Simulation summary

Compound; Symmetry; System; Theory; Remark; Result
SiCl4 precursor or reactant on an unpassivated cubic TaN (100) surface, distorted; -; non-dissociative adsorption, θ = 0.65 nm⁻²; rev-vdW-DF2; "the same calculation in r2SCAN+rVV10 missed its lab check; partly dissociated, with a bond stretched by over 18%; the thin slab distorts; the surface is metastable, as it has a lower form; at best metastable, as a reacted form is lower in r2SCAN+rVV10"; adsorption energy E_ads (negative = exothermic) -2.85 eV
one extra K atom in porous carbon-doped silicon oxide (SiCOH) with two methyl groups for each three Si; -; E_F at midgap; DD-PBE0 on r²SCAN geometries; "not checked against measurements; the glass is a bond-switching model"; minimum-energy charge state q 1 e
clean tungsten (110) surface; -; reaction SiMe2(nOct)(NMe2) → SiMe2(nOct)* + NMe2* (SiMe2(nOct)(NMe2) = (dimethylamino)dimethyl(octyl)silane), lateral cell area 1.48 nm², under 10 Pa of gas; transition-state theory on optB88-vdW//r²SCAN+rVV10; "r2SCAN+rVV10 missed its lab check on sticking probabilities; a lower path may exist; crowded by its periodic images; with estimated vibrations"; "log10 of net reaction events per site per second at 150 °C, disregarding competing reactions 1.5; log10 of net reaction events per site per second at 250 °C, disregarding competing reactions 3.4; log10 of net reaction events per site per second at 350 °C, disregarding competing reactions 4.0; log10 of net reaction events per site per second at 450 °C, disregarding competing reactions 2.5"
gas-phase dissociation HfCp(OMe)⁻ → HfCp⁻ + OCH3; -; -; ωB97M-V//ωB97X-D3(BJ); not checked against measurements; dissociation energy at 0 K 5.23 eV
fluorinated β-Ga2O3(010) with 11.6×10¹⁴ F/cm²; -; ligand transfer F* + HCOOH → HCOO* + HF, which hands HCOO to a top Ga atom (originally bonded to 3 F and 2 O), 1.37 nm² supercell; r²SCAN+rVV10; "the product has a lower form; the surface is metastable, as it has a lower form"; bond length of the newly formed O–Ga bond in the product state 1.88 Å
gas-phase dissociative electron attachment e⁻ + AsEt2 → AsEt⁻ + C2H5; -; -; r²SCAN-D4//ωB97X-D3(BJ); not checked against measurements; 0 K thermochemical threshold energy 1.47 eV
Pt (platinum); Fm-3m; free-standing (111) nanofilm (thickness 1.36 nm), thickness 6 ML, temperature 300 K, current direction [10-1]; RPBE on rescaled PBEsol geometries; not checked against measurements; "ballistic conductance normalised to width 31.0 G₀/nm; ballistic conductance normalised to cross-sectional area 1.73 ×10¹⁵ S/m²; ballistic conductance per unit area normalised by its bulk value 0.863; bulk-normalized conductivity (CRTA, same τ as bulk) 0.748"
diamond cubic elemental silicon; -; Au_Si, 1E20 defects/cc, defect charge -1, free-carrier scattering off; r²SCAN + T-matrix and Boltzmann transport; "this method missed its lab check on dopants that give free carriers; rough, as its electronic state depends on the k-points; sensitive to a small gap between the defect's levels"; "lattice thermal conductivity κ_L at 200 K 54.8 W m⁻¹ K⁻¹; lattice thermal conductivity κ_L at 400 K 36.8 W m⁻¹ K⁻¹; lattice thermal conductivity κ_L at 600 K 28.4 W m⁻¹ K⁻¹"
amorphous TiO2 surface with an OH density of 4.1 nm⁻²; -; "reaction O-[C3H9Si]* + Hf(NMe2)4 → O-Hf(NMe2)3* + [C3H9Si]NMe2 (Hf(NMe2)4 = tetrakis(dimethylamido)hafnium) at a full inhibitor layer of (dimethylamino)trimethylsilane (bound by SiMe3(NMe2) + H* → SiC3H9* + C2H7N; 3.4 per nm²), surface cell area 1.46 nm²"; rev-vdW-DF2//r²SCAN+rVV10; "not checked against measurements; from a constrained structure, not a true saddle; one patch of a glass that a learned potential made"; "ΔE‡ relative to the separated reactants 0.99 eV; activation barrier from the adsorbed state 1.56 eV"
reaction Ru(CH2CHCHCH2)(PhEt)* → Ru(cyclo[C(CHCH3)CHCHCHCHCH])(CH2CHCHCH2)* + H* on Ru(0001); -; PhEt: ethylbenzene; harmonic transition-state theory on optB88-vdW//rev-vdW-DF2; the same calculation in rev-vdW-DF2 missed its lab check on barriers; "log10 of the forward rate coefficient in s⁻¹ at 200 °C 8.5; log10 of the forward rate coefficient in s⁻¹ at 300 °C 9.4; log10 of the forward rate coefficient in s⁻¹ at 400 °C 10.0; lg(k_rev/s⁻¹) at 300 °C, site-normalised, unit coverages -1.0; log10 γ at 300 °C, γ = reaction probability per gas-surface collision 0.0"
InGaZnO4; P2/m; Li on Zn's site next to a vacancy of O, with its cations ordered, in its lowest form at each charge; r²SCAN; not checked against measurements; "relaxation volume in charge state +1 with the Fermi level at the valence band maximum -1.0 Å^3; defect relaxation volume in charge state +1 at E_F = E_CBM 2.2 Å^3; formation energy shift per percent of tensile biaxial (001) strain, q = +1, at E_F = E_V -6 meV/%; strain sensitivity of the charged-state formation energy at the VBM, q = +1, uniaxial tensile stress along [100], signed per unit tensile strain -14 meV/%"
gas-phase dissociation SnCl3(OSiMe3) → SnCl3 + OSiMe3; -; -; r²SCAN-D4//ωB97X-D3(BJ); not checked against measurements; ΔE_diss(0 K) 3.62 eV
gas-phase oxidative addition Ir(C2H4)Cp + Si2H6 → Ir(C2H4)(SiH3)2Cp; -; -; PBE0-D3(BJ)//ωB97X-D3(BJ); the same calculation in ωB97M-V missed its lab check on transition metals' reaction enthalpies; reaction enthalpy ΔH_r (298 K) -289.1 kJ mol⁻¹
gaseous WI⁻; -; quintet, anion of: tungsten monoiodide; r²SCAN-D4//ωB97X-D3(BJ); a ground state's spin is unsure; E_el(septet) − E_el(quintet) -0.22 eV
magnesium-doped zinc blende ZnO, 4.17 at.% on the cation sublattice; -; stress-free, Zn46Mg2O48 SQS supercell, one configuration; r²SCAN; not checked against measurements; lattice constant a 4.553 Å
bare amorphous Al2O3 substrate; -; "surface O atom (bonded to 2 Al, and to Al of the adsorbate; 0.1 Å above the adsorbate-free surface's top heavy atom; one of 2 alike) beside reacted AlMe2Cl (split into C2H6Al (on Al and O) and Cl (on Al)), coverage 0.90 × 10¹⁴ cm⁻²"; HSE06 ΔSCF on r²SCAN+rVV10 geometries; "its lab check passed, but had no case like this; one small patch, and a learned potential made the glass; other products may be lower"; "O 1s BE (vs. E_vac of the adsorbate-free surface, one-point calibration to experiment) 537.25 eV; oxygen 1s core-electron binding energy shift (ΔCEBE) from the same level in the substrate 0.43 eV"